First-principles data

PET-OMat-S (machine-learned potential) run on (0001)-oriented hcp cobalt surface, 7.9 Å film finished: surface energy = 2.10 J/m² [expt.: Co (β (HCP), P63/mmc): mean surface energy = 2.1 J/m²]
HSE06@PBE run on monoclinic ZrO2 (space group P21/c), (010) surface, 10.4 Å film finished: electron affinity = 1.30 eV [expt.: ZrO2 (phase not stated): electron affinity = 2.4 eV]
GGA-PBE run on trigonal MgZn5O6 (space group #156), sulfur dopant on an oxygen site (site 2 of 6), 1 in 18 finished: calculated widest gap near the Fermi level = 0.912 eV, calculated gap between filled and empty levels = 0.912 eV
AM05 run on Ni2Si (space group P-62m) finished: formation energy = -0.67 eV per atom [expt.: Ni2Si (anti-PbCl2 type, low-temperature form, Pnma): formation enthalpy = -132 kJ/mol (298 K)]
PET-OMat-S (machine-learned potential) run on Fe4Co3NiAl8 (space group Pm-3m) finished: shear modulus (Hill average) = 114.8 GPa, Young's modulus (Hill average) = 281.8 GPa, highest zone-centre vibration of the computed cell = 390.3 cm⁻¹, energy of mixing from FeNiAl2 and FeCoAl2 in the Fm-3m structure = -10.30 meV/atom, Poisson's ratio (Hill average) = 0.227, longitudinal speed of sound in a polycrystal = 7.367 km/s
GGA-PBE run on rhombohedral ScInAl2O6 (space group #146), titanium dopant on a scandium site, 1 in 4 finished: net spin moment of the cell = 1 μB, largest spin moment on one atom = 0.959 μB
r²SCAN run on CdO (space group Fm-3m), (001) surface, 11.8 Å film finished: mean distance to the nearest neighbour = 2.358 Å, distance between the film's outermost nuclei = 9.468 Å, shortest distance between two atoms = 2.351 Å
GGA-PBEsol run on FeCoNi, film with its surfaces parallel to the (010) planes, about 9 Å thick (on the ordered crystal's own axes) finished: lattice constant a = 2.439 Å, lattice constant b = 7.454 Å, mean distance to the nearest neighbour = 2.431 Å, height between the outermost atoms = 6.992 Å
MACE-MPA-0+D3(BJ) (machine-learned potential) run on monoclinic ordered Sn0.25Ge0.25Si0.5O2 (space group #6) finished: volume = 9.4 Å³ per atom
HSE06@PBE run on orthorhombic ordered WS1.5Se0.5 (space group #31) finished: calculated widest gap near the Fermi level = 1.368 eV, calculated gap between filled and empty levels = 1.368 eV
PET-MAD-S 1.6 (machine-learned potential) run on orthorhombic Mg3Cu5 (space group #38) (remark: without LO-TO splitting) finished: highest zone-center phonon frequency = 294 cm⁻¹
GGA-PBEsol run on (11-20)-oriented rhombohedral CaTlScN2 surface (space group #160), 6.8 Å film finished: mean distance to the nearest neighbour = 2.141 Å, distance between the film's outermost nuclei = 5.626 Å, shortest distance between two atoms = 1.931 Å
GGA-PBEsol run on (001)-oriented monoclinic CoNiGeSi surface (space group #11), 11.7 Å film finished: surface energy = 1.95 J/m²
PET-OMat-S (machine-learned potential) run on ZrTiN2 (space group R-3m), (11-20) surface, 7.8 Å film finished: surface energy = 2.36 J/m²
SevenNet-0 (machine-learned potential) run on YAl3O6 (space group R3), neutral Al vacancy (site 1 of 3), 40-atom cell, from the pure elements finished: formation energy = 10.06 eV
PET-OMAD-S (machine-learned potential) run on monoclinic GeHfSiN4 (space group #6) finished: formation energy = -0.94 eV per atom